SrPtAl2 (space group R3m, No. 160) / PET-OMat-S (machine-learned potential) / elastic stiffness constant C44: 17.71 GPa / Voigt-Reuss-Hill Poisson ratio ν_VRH: 0.283 / longitudinal sound velocity vl (polycrystalline): 4.178 km/s / aggregate shear-wave velocity VS: 2.298 km/s / ΘD (elastic): 265.0 K
Hg3Zn4Se7 (space group I-4m2, No. 119) / Stillinger-Weber (force field) / elastic stiffness constant C44: 24.17 GPa / Voigt-Reuss-Hill Poisson ratio ν_VRH: 0.328 / longitudinal sound velocity vl (polycrystalline): 3.644 km/s / aggregate shear-wave velocity VS: 1.842 km/s / ΘD (elastic): 210.4 K
Ni2CuAl (space group P4/mmm, No. 123) / PET-OMAD-S (machine-learned potential) / elastic stiffness constant C44: 125.0 GPa / Voigt-Reuss-Hill Poisson ratio ν_VRH: 0.298 / longitudinal sound velocity vl (polycrystalline): 6.011 km/s / aggregate shear-wave velocity VS: 3.227 km/s / ΘD (elastic): 480.1 K
HfTiCu (space group P4/mmm) / PET-OMat-S (machine-learned potential) / elastic stiffness constant C44: 73.39 GPa / Voigt-Reuss-Hill Poisson ratio ν_VRH: 0.307 / longitudinal sound velocity vl (polycrystalline): 4.421 km/s / aggregate shear-wave velocity VS: 2.331 km/s / ΘD (elastic): 301.3 K
Ba3SrGa4Si4 (space group P-6m2, No. 187) / PET-OMAD-S (machine-learned potential) / elastic stiffness constant C44: 38.31 GPa / highest Γ-point phonon frequency of the simulation cell: 347.1 1/cm / excess enthalpy over a mechanical mixture of P-6m2 SrGaSi and P-6m2 BaGaSi: 4.103 meV per atom / Voigt-Reuss-Hill Poisson ratio ν_VRH: 0.194 / longitudinal sound velocity vl (polycrystalline): 4.541 km/s / aggregate shear-wave velocity VS: 2.798 km/s
In4PAsSb2 (space group P-4m2, No. 115) / DFT (PBEsol) / elastic stiffness constant C44: 29.36 GPa / Voigt-Reuss-Hill Poisson ratio ν_VRH: 0.303 / empirical-model Hv: 3.430 GPa / longitudinal sound velocity vl (polycrystalline): 3.830 km/s / aggregate shear-wave velocity VS: 2.034 km/s / ΘD (elastic): 216.4 K
In2Ga3P4As (space group R3m, No. 160) / GFN1-xTB (tight binding) / elastic stiffness constant C44: 25.25 GPa / Voigt-Reuss-Hill Poisson ratio ν_VRH: 0.314 / empirical-model Hv: 4.340 GPa / longitudinal sound velocity vl (polycrystalline): 4.889 km/s / aggregate shear-wave velocity VS: 2.547 km/s / ΘD (elastic): 294.6 K
MgScIrNi (space group F-43m, No. 216) / HISS / elastic stiffness constant C44: 80.73 GPa / Voigt-Reuss-Hill Poisson ratio ν_VRH: 0.344 / longitudinal sound velocity vl (polycrystalline): 4.832 km/s / aggregate shear-wave velocity VS: 2.353 km/s / ΘD (elastic): 318.6 K
RbLi2Bi (space group R-3m, No. 166) / DFT (PBEsol) / elastic stiffness constant C44: 5.06 GPa / Voigt-Reuss-Hill Poisson ratio ν_VRH: 0.200 / longitudinal sound velocity vl (polycrystalline): 2.747 km/s / aggregate shear-wave velocity VS: 1.682 km/s / ΘD (elastic): 176.4 K
YAuSTe (space group R-3m, No. 166) / PET-OMAD-S (machine-learned potential) / elastic stiffness constant C44: 17.63 GPa / Voigt-Reuss-Hill Poisson ratio ν_VRH: 0.415 / longitudinal sound velocity vl (polycrystalline): 3.309 km/s / aggregate shear-wave velocity VS: 1.264 km/s / ΘD (elastic): 146.8 K
Sr3Sc4O9 (space group R-3m) / rigid-ion Morse (force field) / elastic stiffness constant C44: 55.20 GPa / highest Γ-point phonon frequency of the simulation cell: 873.8 1/cm / Voigt-Reuss-Hill Poisson ratio ν_VRH: 0.280 / longitudinal sound velocity vl (polycrystalline): 7.158 km/s / aggregate shear-wave velocity VS: 3.957 km/s / ΘD (elastic): 542.6 K
Sc2SiO5 (space group I41/amd, No. 141) / PET-MAD-S 1.6 (machine-learned potential) / elastic stiffness constant C44: 94.73 GPa / Voigt-Reuss-Hill Poisson ratio ν_VRH: 0.274 / longitudinal sound velocity vl (polycrystalline): 9.466 km/s / aggregate shear-wave velocity VS: 5.285 km/s / ΘD (elastic): 756.7 K